Computed values

compound & symmetry & method & E_f [eV per atom] & measured \\
\hline
Ag4Te & I4/m & DFT-r2SCAN & 0.04 & - \\
K3Ag2F6 & I4/mmm & DFT-r2SCAN & -2.18 & - \\
RuBr4 & P2/m & r2SCAN+rVV10 & -0.36 & - \\
C33H20 & I-4 & r2SCAN+rVV10 & 0.21 & - \\
C6H14Ge3N2O6 & P2_12_12 & r2SCAN+rVV10 & -0.67 & - \\
Ba3PtBi3 & C2/m & r2SCAN+rVV10 & -0.95 & - \\
Ga2SiO4F2 & Pnma & DFT-r2SCAN & -2.65 & - \\
FeV2O6 & P42nm & r2SCAN+U & -2.14 & FeV2O6 (phase not stated): formation enthalpy -1899 kJ/mol (298 K) \\
Dy3NSe3 & Pnma & DFT-r2SCAN & -2.15 & - \\
RbKCuF6 & P312 & DFT-r2SCAN & -2.13 & - \\
C8H7BF3K & Pca2_1 & r2SCAN+rVV10 & -0.73 & - \\
Pu2OCl3 & C2/m & r2SCAN+U & -2.72 & - \\
V2Cr4Zn3C3 & C2/c & DFT-r2SCAN & -0.13 & - \\
FrFeF6 & R-3m & r2SCAN+U & -2.25 & - \\
PdV4S8 & I-4m2 & DFT-r2SCAN & -0.97 & - \\
Ta6CoGa2 & P-62m & DFT-r2SCAN & -0.25 & - \\
MnNi4Al & C2/m & DFT-r2SCAN & -0.29 & - \\
NbV2W3 & C2/m & DFT-r2SCAN & -0.03 & - \\
BaPt4In6 & I-42m & DFT-r2SCAN & -0.68 & - \\
MnNbF6 & Fm-3m & r2SCAN+U & -3.15 & - \\
LiPaPN & P4/nmm & DFT-r2SCAN & -1.51 & - \\
TiNb2AuN & P4/mmm & DFT-r2SCAN & -0.78 & - \\
Pa2NpO6 & P-3m1 & r2SCAN+U & -3.93 & - \\
LaRhIn4 & Pmma & DFT-r2SCAN & -0.60 & - \\
Hf8Co3Cu & C222 & DFT-r2SCAN & -0.17 & - \\
Ce3Ni2Si4 & C2/m & DFT-r2SCAN & -0.81 & - \\
Rb5NpS6 & C2/m & r2SCAN+rVV10 & -1.30 & - \\
KTmMgBr6 & P-31c & r2SCAN+rVV10 & -1.96 & - \\
BaNi2P3 & Cmcm & DFT-r2SCAN & -0.83 & - \\
K3MnSc3Te8 & R-3m & r2SCAN+rVV10 & -1.22 & - \\
Zr3S4 & Cmmm & DFT-r2SCAN & -1.81 & - \\
RbAg2HfF8 & C2/m & DFT-r2SCAN & -2.69 & - \\